| Formula | Symmetry | Method | RPA atomic volume [A^3/atom] |
|---|---|---|---|
| YCuI | P3̄m1 | the RPA on the volume (on r2SCAN's orbitals) | 27.47 |
| Al₂SnO₄ | Ama2 | the RPA on the volume (on r2SCAN's orbitals) | 14.11 |
| Sc₂GeTe₄ | C2/m | the RPA on the volume (on r2SCAN's orbitals) | 29.40 |
| LaTh₃N₄ | Cmmm | the RPA on the volume (on r2SCAN's orbitals) | 17.45 |